Computed values

compound & space group & functional & result \\
\hline
CaHfS3 & Pnma & HSE & theoretical least direct gap 1.49 eV; theoretical band gap with spin-orbit coupling 1.49 eV \\
LaTaO4 & Pbca & r²SCANh & theoretical least direct gap 4.13 eV; theoretical band gap with spin-orbit coupling 4.12 eV; density 7.70 g/cm³; energy above competing phases 19 meV/atom \\
BeSiP2 & Pna2_1 & r²SCAN+rVV10 & theoretical least direct gap 1.59 eV \\
NaSi19C18H15 & P1 & HSE & theoretical least direct gap 2.92 eV \\